r2SCAN gives monoclinic titanium platinum silicide (Ti3PtSi4) (Pm, No. 6) (ε_[001] = +0.75%, uniaxial) a density of states within about 0.2 eV of the Fermi energy of 0.554 states/eV per atom, an energy relative to the unstrained structure of 0.170 meV per atom and an applied uniaxial stress (σ > 0 for tension) of 0.600 GPa.
SCAN gives tetragonal yttrium chromium silicide (YCr2Si2) (I4/mmm, No. 139) a density of states within about 0.2 eV of the Fermi energy of 0.397 states/eV per atom and a largest single-site spin moment (m_max) of 3.221 μ_B.
r2SCAN predicts that Ni3Au4 (I4/mmm) (+2.4% uniaxial strain along [100], other dimensions held) has a density of states within about 0.2 eV of the Fermi energy of 0.786 states/eV per atom, a spin polarization P close to the Fermi level of -53.46 % and a largest single-site spin moment (m_max) of 0.675 μ_B.
r2SCAN predicts that monoclinic sodium lithium ruthenium oxide (NaLiRu2O6) (C2, No. 5) has a density of states within about 0.2 eV of the Fermi energy of 0.395 states/eV per atom.
r2SCAN gives V2Pb (I4/mmm) a density of states within about 0.2 eV of the Fermi energy of 0.648 states/eV per atom and an average electron speed at the Fermi level of 2.978 10⁵ m/s.
optB88-vdW predicts that tetragonal CoNi3Al2 intermetallic (P4mm, No. 99) has a density of states within about 0.2 eV of the Fermi energy of 1.009 states/eV per atom, a spin polarization P close to the Fermi level of -33.45 % and a largest single-site spin moment (m_max) of 0.493 μ_B.
v2-sregTM predicts that FeNi2Ga (I4/mmm) (on the lattice of FePt2Ga) has a density of states within about 0.2 eV of the Fermi energy of 1.069 states/eV per atom, an average electron speed at the Fermi level of 2.544 10⁵ m/s, a spin polarization P close to the Fermi level of -62.88 % and a largest single-site spin moment (m_max) of 3.055 μ_B.
OFR2 predicts that monoclinic InGeP (Cm, No. 8) has a density of states within about 0.2 eV of the Fermi energy of 0.360 states/eV per atom.
LDA predicts that CrRuIr2 (P4/mmm) has a density of states within about 0.2 eV of the Fermi energy of 0.928 states/eV per atom, an average electron speed at the Fermi level of 4.869 10⁵ m/s, a spin polarization P close to the Fermi level of 27.82 % and a largest single-site spin moment (m_max) of 1.155 μ_B.
r²SCAN+SOC gives tetragonal YFe2Sn2 intermetallic (I4/mmm, No. 139) a density of states within about 0.2 eV of the Fermi energy of 0.404 states/eV per atom, a largest single-site spin moment (m_max) of 2.915 μ_B and a highest atom-resolved orbital moment m_L in absolute value of 0.072 μ_B.
HSE06 gives A15 Nb3Ge (-1.5% (111) biaxial strain) (remark: doubtful: the cells may differ in a second way, such as a distortion that only some of them made, so their differences needn't come from the stated change) a density of states within about 0.2 eV of the Fermi energy of 0.976 states/eV per atom.
PBEsol predicts that rhombohedral TiNb2Pt4Al intermetallic (R-3m, No. 166) (using the TiNb2Ru4Al cell parameters) has a density of states within about 0.2 eV of the Fermi energy of 0.717 states/eV per atom, an elastic stiffness c11 of 436.3 GPa, an elastic stiffness c12 of 331.6 GPa, an elastic stiffness c13 of 179.2 GPa, an elastic stiffness c33 of 511.9 GPa and an elastic stiffness c44 of 51.56 GPa.
N12 gives hexagonal Ti2Sn intermetallic (P63/mmc, No. 194) (biaxially strained by +2.4% in the (10-10) plane, cell otherwise fixed) a density of states within about 0.2 eV of the Fermi energy of 0.726 states/eV per atom, an energy relative to the unstrained structure of 16.23 meV per atom and a mean in-plane stress (negative in compression) of 6.248 GPa.
r2SCAN gives Y2Zn2Cd (P4/mbm) (on the lattice of Y2Zn2In) (remark: doubtful) a density of states within about 0.2 eV of the Fermi energy of 0.922 states/eV per atom.
r2SCAN gives orthorhombic nickel iron oxide (NiFe3O6) (Cmmm, No. 65) (ε_[001] = -3%, uniaxial) a density of states within about 0.2 eV of the Fermi energy of 0.199 states/eV per atom, a spin polarization P close to the Fermi level of -42.92 %, a largest single-site spin moment (m_max) of 3.872 μ_B, an energy relative to the unstrained structure of 8.062 meV per atom and an applied uniaxial stress (σ > 0 for tension) of -8.274 GPa.
LDA gives tetragonal FeRh4AuGa2 intermetallic (P4/mmm, No. 123) (+3% (001) biaxial strain) a density of states within about 0.2 eV of the Fermi energy of 0.702 states/eV per atom, a spin polarization P close to the Fermi level of -16.15 %, a largest single-site spin moment (m_max) of 3.087 μ_B, a magneto-crystalline anisotropy energy per atom (positive values indicate an easy axis) of 0.044 meV per atom, a K_MCA (> 0 for an easy axis) of 0.516 MJ/m³ and a μ_orb of the most magnetic element of 0.067 μ_B.